Simulation summary

compound & space group & method & remark & highest Γ-point phonon frequency [cm-1] \\
\hline
Pd₂Au₃ & I4/mmm, no. 139 & EAM (force field) & without LO-TO splitting & 159 \\
B2 PdCa & - & DFT-PBEsol & without LO-TO splitting & 162 \\